Simulation summary

tetragonal strontium hafnate in I4/mcm, Cd on the Hf site, on 1 of 6 sublattice sites
functional: WC
M_tot per cell: 2 Bohr magnetons
maximum site-projected spin moment: 0.338 Bohr magnetons

CaH2O2 in P-3m1, neutral H vacancy, 45-atom cell
functional: MS0
M_tot per cell: 1 Bohr magnetons
maximum site-projected spin moment: 0.723 Bohr magnetons

Cd₅Zn₅S₈Se₂ in Cm, Bi on the Se site (site 2 of 2), on 1 of 4 sublattice sites
functional: PBEsol
remark: doubtful
M_tot per cell: 0.333 Bohr magnetons
maximum site-projected spin moment: 0.079 Bohr magnetons

Cs2SiF6 in Fm-3m, B substituting for Si, 1 in 4
functional: LDA
M_tot per cell: 1 Bohr magnetons
maximum site-projected spin moment: 0.174 Bohr magnetons

In₆GaNAs₆ in P1, neutral As on the In site (site 3 of 6), simulation box of 42 atoms
functional: HSE06
remark: doubtful
M_tot per cell: 0.500 Bohr magnetons
maximum site-projected spin moment: 0.064 Bohr magnetons

Rb₂Ti₆O₁₃ (rubidium hexatitanate) in C2/m, neutral missing Ti atom (site 2 of 3), simulation box of 42 atoms
functional: r2SCAN+D3(BJ)
M_tot per cell: 4 Bohr magnetons
maximum site-projected spin moment: 1.382 Bohr magnetons

NaLaC₂O₆ in Pmc2₁, B on the C site (site 1 of 2), on 1 of 8 sublattice sites
functional: AM05
remark: doubtful
M_tot per cell: 0.087 Bohr magnetons
maximum site-projected spin moment: 0.012 Bohr magnetons

Ba2ZnO3 in C2/c, Na substituting for Ba (site 2 of 2), 1 in 8
functional: rVV10
M_tot per cell: 0.967 Bohr magnetons
maximum site-projected spin moment: 0.113 Bohr magnetons

Cd5B3O9Cl in Cm, neutral Cd vacancy (next to 2 Cl and 4 O), 36-atom cell
functional: r2SCAN
M_tot per cell: 2 Bohr magnetons
maximum site-projected spin moment: 0.137 Bohr magnetons

ordered AlAs₀.₁₂₅Sb₀.₈₇₅ in P3m1, Cd on the Al site (site 6 of 8), on 1 of 32 sublattice sites
functional: r2SCAN+D4
remark: doubtful: the moment doesn't fit the electron count, so bands are partly filled on this k-mesh
M_tot per cell: 0.556 Bohr magnetons
maximum site-projected spin moment: 0.068 Bohr magnetons

orthorhombic copper germanate, F on the O site (3-fold site), on 1 of 18 sublattice sites
functional: r2SCAN+D3(BJ)
remark: not the ground state
M_tot per cell: 5 Bohr magnetons
maximum site-projected spin moment: 0.702 Bohr magnetons

In₅Ga₂As₃Sb₄ in Cm, neutral Sb on the In site (site 5 of 5), simulation box of 42 atoms
functional: r2SCAN
remark: doubtful
M_tot per cell: 0.445 Bohr magnetons
maximum site-projected spin moment: 0.112 Bohr magnetons

K2TaNbO6 in I4mm, Hf substituting for Nb, 1 in 4
functional: r2SCAN
remark: doubtful: the moment doesn't fit the electron count, so bands are partly filled on this k-mesh
M_tot per cell: 0.756 Bohr magnetons
maximum site-projected spin moment: 0.047 Bohr magnetons

Li₅HF₄ in R3̄m, neutral missing Li atom (site 2 of 3), simulation box of 40 atoms
functional: PBEsol
M_tot per cell: 1 Bohr magnetons
maximum site-projected spin moment: 0.228 Bohr magnetons

thortveitite-type indium disilicate, Ti on the In site, on 1 of 8 sublattice sites
functional: optB88-vdW
remark: doubtful: the moment doesn't fit the electron count, so bands are partly filled on this k-mesh
M_tot per cell: 0.889 Bohr magnetons
maximum site-projected spin moment: 0.786 Bohr magnetons

TeO3 in R-3c, Mn substituting for Te, 6.25% Mn
functional: MS0
M_tot per cell: 1 Bohr magnetons
maximum site-projected spin moment: 2.137 Bohr magnetons

CuSiO₃ (copper metasilicate) in Pmma, Sn on the Si site, on 1 of 6 sublattice sites
functional: r2SCAN+rVV10
remark: not the ground state; doubtful: two programs disagree under rVV10
M_tot per cell: 6 Bohr magnetons

Cd₅Zn₂STe₆ in P1, Bi on the Te site (site 6 of 6), on 1 of 12 sublattice sites
functional: DD-RSH-CAM
remark: doubtful
M_tot per cell: 1 Bohr magnetons

GaAl₃As₂P₂ in Pm, neutral missing As atom (next to 4 Al), simulation box of 32 atoms
functional: PBEsol+D3(BJ)
M_tot per cell: 0.926 Bohr magnetons
maximum site-projected spin moment: 0.163 Bohr magnetons

SnI₂ (tin(II) iodide) in C2/m, Te on the I site (site 2 of 3), on 1 of 18 sublattice sites
functional: vdW-DF-cx
remark: doubtful: the moment doesn't fit the electron count, so bands are partly filled on this k-mesh
M_tot per cell: 0.706 Bohr magnetons
maximum site-projected spin moment: 0.179 Bohr magnetons

Mg2VO4 in Fd-3m, Nb substituting for V, 1 in 4
functional: HISS
M_tot per cell: 4 Bohr magnetons
maximum site-projected spin moment: 1.560 Bohr magnetons

trigonal GST-147, Mo on the Sb site (site 2 of 2), on 1 of 12 sublattice sites
functional: r2SCAN+rVV10
M_tot per cell: 3 Bohr magnetons
maximum site-projected spin moment: 2.325 Bohr magnetons

pyrite-type zinc peroxide, Pd on the Zn site, on 1 of 16 sublattice sites
functional: optPBE-vdW
M_tot per cell: 1.998 Bohr magnetons
maximum site-projected spin moment: 1.176 Bohr magnetons

Zn3AsCl3 in Pm, Sn substituting for As, 1 in 4
functional: LDA
remark: doubtful
M_tot per cell: 0.321 Bohr magnetons
maximum site-projected spin moment: 0.114 Bohr magnetons